Simulation summary

At the r2SCAN+rVV10 level, C16H12ClNOS (P-1) shows a 2p-projected electron count per N site in the occupied bands of 3.7, a band center ε_2p − E<sub>VBM</sub> of occupied N states of -6.01 eV, a 3p-projected electron count per S site in the occupied bands of 3.9, a band center ε_3p − E<sub>VBM</sub> of occupied S states of -2.94 eV, a 3p-projected electron count per Cl site in the occupied bands of 5.1 and a band center ε_3p − E<sub>VBM</sub> of occupied Cl states of -3.39 eV.
At the r2SCAN level, the Ca-Pd-Ga compound Ca<sub>3</sub>Pd<sub>8</sub>Ga (R3m) shows a volume-normalised absorption cross-section of a small spherical particle in water over 400–700 nm of 19 μm²/μm³ and a volume-normalised absorption cross-section of a small spherical particle in water over 700–1350 nm of 4.5 μm²/μm³.
At the r2SCAN+U+rVV10 level, Tl3In3CrBr8 (C2/m) shows a net spin moment of 0.00 μ_B/atom.
At the r2SCAN level, Ni3Te4Se2 (C2/m) shows a mean net atomic charge of Ni from Bader analysis of 0.22 e, a mean net atomic charge of Te from Bader analysis of 0.07 e and a mean net atomic charge of Se from Bader analysis of -0.47 e.
According to r2SCAN+rVV10, PuSe<sub>2</sub>I<sub>2</sub> (P-1) has a mean net atomic charge of Pu from Bader analysis of 1.77 e, a mean net atomic charge of Se from Bader analysis of -0.37 e and a mean net atomic charge of I from Bader analysis of -0.52 e.
According to HSE06, the lead tin selenide PbSn<sub>2</sub>Se<sub>3</sub> (P-3m1) has a calculated bandgap energy of 0.00 eV.
According to r2SCAN, the iron cobalt copper nitride Fe<sub>2</sub>CoCuN (P4/mmm) has an ε<sub>2</sub> at 0.5 eV excluding the intraband (Drude) term of 35, an ε<sub>2</sub> at 0.75 eV excluding the intraband (Drude) term of 28, an ε<sub>2</sub> at 1 eV excluding the intraband (Drude) term of 26, an ε<sub>2</sub> at 1.25 eV excluding the intraband (Drude) term of 23, an ε<sub>2</sub> at 1.5 eV excluding the intraband (Drude) term of 16 and an ε<sub>2</sub> at 2 eV excluding the intraband (Drude) term of 16.
At the r2SCAN level, the La-Mg-Ni compound LaMgNi<sub>4</sub> (F-43m) shows a saturation magnetic polarisation J<sub>s</sub> of 0.094 T and a spin polarization at the Fermi level of -59 %.
At the r2SCAN level, the Y-Pd-In compound Y<sub>2</sub>Pd<sub>2</sub>In (P4/mbm) shows a 4d-projected electron count per Y site in the occupied bands of 1.9, a band center ε_4d − E<sub>F</sub> of occupied Y states of -2.40 eV, a 4d-projected electron count per Pd site in the occupied bands of 9.3, a band center ε_4d − E<sub>F</sub> of occupied Pd states of -3.39 eV, a 5s-projected electron count per In site in the occupied bands of 1.2 and a band center ε_5s − E<sub>F</sub> of occupied In states of -5.66 eV.
According to r2SCAN shifted to the HSE06 gap, Nd3InS6 (Pnnm) (remark: 4f levels left out) has a calculated blueshift of the absorption onset from the bandgap of 0.57 eV, an E<sub>onset</sub> (direct absorption, α = 10/μm) of 3.30 eV, an absorption coefficient at 589 nm from direct transitions of 0.41 per μm and an ideal solar cell efficiency η (thickness L = 0.5 μm, direct absorption) of 14.3 %.
According to r2SCAN + SOC, the strontium palladium sulfide SrPd<sub>2</sub>S<sub>4</sub> (P2<sub>1</sub>/m) has an energy separation of the spin-split valence bands of 0.00 meV, a coefficient α of the SOC-induced valence-band spin splitting of 0.00 eV Å, a spin-splitting energy ΔE (CB) of 0.00 meV and a spin-splitting parameter α of the conduction band of 0.00 eV Å.
At the r2SCAN level, the Ni-Pt compound Ni<sub>5</sub>Pt<sub>3</sub> (Cmmm) shows a fractional change in magnetic moment per fractional change in volume of 1.00 and a modulus of hydrostatic compression of 226 GPa.